Computed values

CuRhBa₄ (P2/m) was studied in r²SCAN+rVV10, where its shear elastic modulus equals 5.8 GPa, its modulus of elasticity equals 15.1 GPa, its negative ratio of transverse to axial strain equals 0.30, its crystal density equals 4.56 g/cm3, its hydrostatic bulk modulus equals 11.5 GPa and its universal elastic anisotropy index equals 1.0.
Within r²SCAN+rVV10, Bi₄In₃Ca (C2/m) is found to have a DOS at EF of 0.44 per eV per atom.
Within r2SCAN, VFePdPt (I-4m2) is found to have an unscreened free-electron (Drude) plasma energy of 3.89 eV, a minimum Drude plasma frequency over polarization directions of 3.63 eV, a first (lowest) plasmon energy of 22.57 eV, a percentage of solar radiation absorbed by an opaque slab of 39 %, a luminous transmittance of a 10 nm thick film of 15 % and an energy width ΔE of the hyperbolic window of 0.00 eV.
Sn₇Cr₈La₂₁C₁₂ (R3m) was studied in r2SCAN, where its lanthanum 5d occupation number per atom equals 2.0, its occupied La 5d band center relative to the Fermi level equals -2.04 eV, its lanthanum 4f occupation number per atom equals 0.1, its occupied La 4f band center relative to the Fermi level equals -1.70 eV, its chromium 3d occupation number per atom equals 4.9 and its occupied Cr 3d band center relative to the Fermi level equals -2.50 eV.